Computed values

We ran PBEsol ΔSCF on HSE06 geometries on an added F atom (bonded to 2 In at 2.09 to 2.15 Å with an angle of 109°; 1.5 Å into the amorphous In2O3 from the interface) at an O vacancy with added 2 F (charge 0; 0.8 Å into the amorphous In2O3 from the interface) in a stack of amorphous HfO2/amorphous In2O3 heterostructure (remark: atoms' shifts narrowly missed their lab check; one small model of the interface) and found that its F 1s binding energy relative to the valence band maximum of amorphous In2O3, calibrated to one measured peak is 682.83 eV.